InP [F-43m], ordered alloy formed by replacing 1 out of every 8 P atoms with N, In<sub>8</sub>P<sub>7</sub>N (F-43m), uncharged cell, stretched in the [111] direction with all other strains free to relax by GGA-PBEsol (remark: past the peak, where the crystal may have given way) -> tensile stress (true) at 11.9% extension 7.70 GPa
MoP [P-6m2], yttrium diffusing by the vacancy mechanism, on the Mo sublattice, in a pair with one Mo vacancy by RPBE on r2SCAN geometries (remark: not checked against measurements; a structure wasn't relaxed in its final electronic state) -> E<sub>b</sub>(solute–vacancy), with E<sub>b</sub> > 0 for attraction 0.24 eV
thermal ALD cycle Ni(CO)<sub>4</sub> → purge → Al(CH<sub>3</sub>)<sub>3</sub> → purge → H<sub>2</sub> → purge for Ni<sub>2</sub>Al<sub>3</sub> on the Al-terminated (10-11) surface of Ni<sub>2</sub>Al<sub>3</sub>, doses: 10 Pa for 2 s then 100 Pa for 10 s then 100 Pa for 10 s, with 5 s purges by a mean-field microkinetic model on r2SCAN+rVV10//rev-vdW-DF2 (worse than guessing on published processes) (remark: this model missed its lab check; growth from the precursor alone may be false; the model has no sink for the precursor's carbon, so any that stays limits growth; saturation is unsure, as dense layers rebuild the surface; unlimited, CVD-like growth from an endless supply of gas, off the film's composition, with solid C favoured; the co-reactant alone keeps depositing its own metal; the precursor alone deposits more if its residues can form a compound) -> net number of Al atoms deposited per unit area per cycle at 400 °C 79 atoms/nm², net number of Ni atoms deposited per unit area per cycle at 400 °C 12 atoms/nm²
Si [Fd-3m], interstitial V at the perfect 60° dislocation, Burgers vector 1/2⟨110⟩, line along ⟨110⟩, glide plane (111), core structure: glide set, with a 5/7 ring and its core atoms paired along the line, one defect per 15.4 Å of line by HSE06 on r2SCAN geometries (remark: not checked against measurements) -> thermodynamically stable defect charge state at the core, midgap Fermi level 1 e, ground-state charge of the defect in bulk material away from the dislocation, E<sub>F</sub> at the middle of the band gap 1 e, +2/+1 charge-state transition energy at the dislocation core, referenced to the bulk valence band edge 0.43 eV, (+2/+1) transition level above the bulk valence band maximum for the defect in bulk material 0.44 eV, (+1/0) transition level above the bulk valence band maximum for the defect in bulk material 1.00 eV